First-principles data

Crystal; Symmetry; System; Functional; Result
PtPdSi2 (platinum palladium silicide); Pmc21; +2.4% isotropic strain within the (010) plane; DFT-r2SCAN; "longest Si–neighbour distance in the first coordination sphere 2.898 Å; lattice strain Δd/d_0 of the (010) planes -2.242 %"
ZrTiSi2 (zirconium titanium silicide); Pmc21; -; DFT-PBEsol; longest Si–neighbour distance in the first coordination sphere 2.855 Å
B27 TiSi; -; +1% [001] uniaxial strain; DFT-r2SCAN; "longest Si–neighbour distance in the first coordination sphere 2.764 Å; average transverse strain -0.214 %"
Sn2GeSi; Pmm2; +1.5% isotropic strain within the (001) plane; DFT-PBEsol; "longest Si–neighbour distance in the first coordination sphere 2.613 Å; lattice strain Δd/d_0 of the (001) planes -1.388 %"
PtNiSi2; Pmc21; +2% biaxial strain in the (010) plane; DFT (LDA); "longest Si–neighbour distance in the first coordination sphere 2.792 Å; lattice strain Δd/d_0 of the (010) planes -1.906 %"
Pt5NiSi3 (platinum nickel silicide); Amm2; -1% isotropic strain within the (001) plane; DFT-PBEsol; "longest Si–neighbour distance in the first coordination sphere 2.673 Å; lattice strain Δd/d_0 of the (001) planes 1.557 %"
HfTa2ZrSi4 (hafnium tantalum zirconium silicide); Pmm2; +2% isotropic strain within the (001) plane; DFT-r2SCAN; "longest Si–neighbour distance in the first coordination sphere 3.102 Å; lattice strain Δd/d_0 of the (001) planes -2.363 %"
Tl6SiGeF14; Cmmm; external pressure of 1.5 GPa; DFT-r2SCAN; "longest Si–neighbour distance in the first coordination sphere 1.697 Å; volumetric strain -3.619 %"
Ge13Si3; Cm; -1.5% [010] uniaxial strain; DFT-PBE; "longest Si–neighbour distance in the first coordination sphere 2.458 Å; average transverse strain 0.272 %"
Pt7Si4 (platinum silicide); Imm2; external pressure of 4 GPa; DFT-PBEsol; "longest Si–neighbour distance in the first coordination sphere 3.071 Å; volumetric strain -1.691 %"
La5Si5I3; C2/m; -3% isotropic strain within the (001) plane; DFT-PBEsol; "longest Si–neighbour distance in the first coordination sphere 2.451 Å; lattice strain Δd/d_0 of the (001) planes 2.924 %"
TbNi4Si; Cmmm; +1% biaxial strain in the (001) plane; DFT-PBE; "longest Si–neighbour distance in the first coordination sphere 2.430 Å; lattice strain Δd/d_0 of the (001) planes -0.712 %"
ZrSi2O6; C2; +2% uniaxial strain along [100]; DFT-PBE; "longest Si–neighbour distance in the first coordination sphere 1.641 Å; average transverse strain -0.681 %"
Ni4SiGe3; Pm; +1.6% isotropic strain within the (010) plane; DFT-PBE; "longest Si–neighbour distance in the first coordination sphere 2.470 Å; lattice strain Δd/d_0 of the (010) planes -2.196 %"
CoNiGeSi; Pmc21; -2.25% biaxial strain in the (100) plane; DFT-PBE; "longest Si–neighbour distance in the first coordination sphere 2.756 Å; lattice strain Δd/d_0 of the (100) planes 3.858 %"
In2GeSiO7; Cm; +2% isotropic strain within the (001) plane; DFT-PBEsol; "longest Si–neighbour distance in the first coordination sphere 1.653 Å; lattice strain Δd/d_0 of the (001) planes -2.066 %"
Ge3Si3C; Cm; +2% uniaxial strain along [001]; DFT-PBEsol; longest Si–neighbour distance in the first coordination sphere 2.453 Å
Pt4GeSi; C2/m; external pressure of 3 GPa; DFT-PBEsol; "longest Si–neighbour distance in the first coordination sphere 2.491 Å; volumetric strain -1.359 %"
SnSiO4; P2; +1.5% [100] uniaxial strain; DFT-PBEsol; "longest Si–neighbour distance in the first coordination sphere 1.651 Å; average transverse strain -0.607 %"
Ni8GeSi7; Pm; +3% [100] uniaxial strain; DFT-PBE; "longest Si–neighbour distance in the first coordination sphere 2.717 Å; average transverse strain -1.253 %"
Ti4AlSi3 (titanium aluminum silicide); Pm; -1.6% isotropic strain within the (010) plane; DFT-r2SCAN; "longest Si–neighbour distance in the first coordination sphere 2.756 Å; lattice strain Δd/d_0 of the (010) planes 1.206 %"
CoNiSi2; Pmc21; +1.5% biaxial strain in the (010) plane; DFT-PBE; "longest Si–neighbour distance in the first coordination sphere 2.654 Å; lattice strain Δd/d_0 of the (010) planes -1.285 %"
SiSe2; C2; +1% biaxial strain in the (001) plane; DFT-PBEsol; "longest Si–neighbour distance in the first coordination sphere 2.330 Å; lattice strain Δd/d_0 of the (001) planes -0.444 %"
SnSi3C2Ge2; Cm; -2% [100] uniaxial strain; DFT-PBE; "longest Si–neighbour distance in the first coordination sphere 2.081 Å; average transverse strain 0.362 %"
Co3NiSi8; C2/m; -0.5% biaxial strain in the (001) plane; DFT-PBEsol; "longest Si–neighbour distance in the first coordination sphere 2.335 Å; lattice strain Δd/d_0 of the (001) planes 0.496 %"
HfTiSi4; Amm2; -; DFT-PBE; longest Si–neighbour distance in the first coordination sphere 2.803 Å
NbMoPt4Si6 (niobium molybdenum platinum silicide); Pm; -0.5% [010] uniaxial strain; DFT-PBEsol; "longest Si–neighbour distance in the first coordination sphere 2.721 Å; average transverse strain 0.164 %"
Sr2Hf2SiCl5; Immm; +1% isotropic strain within the (010) plane; DFT-PBEsol; "longest Si–neighbour distance in the first coordination sphere 2.542 Å; lattice strain Δd/d_0 of the (010) planes -0.659 %"
IrPtGeSi; Pm; +2.4% isotropic strain within the (001) plane; DFT-PBE; "longest Si–neighbour distance in the first coordination sphere 2.974 Å; lattice strain Δd/d_0 of the (001) planes -2.294 %"
Ni4Si3Ge; Pm; -2.25% isotropic strain within the (010) plane; DFT-PBE; "longest Si–neighbour distance in the first coordination sphere 2.756 Å; lattice strain Δd/d_0 of the (010) planes 3.010 %"
PtIr3GeSi3; Pm; +2.4% [010] uniaxial strain; DFT-PBEsol; "longest Si–neighbour distance in the first coordination sphere 2.869 Å; average transverse strain -0.798 %"
Ge3Si3N8; Cc; +1.5% isotropic strain within the (001) plane; DFT-PBE; "longest Si–neighbour distance in the first coordination sphere 1.782 Å; lattice strain Δd/d_0 of the (001) planes -0.853 %"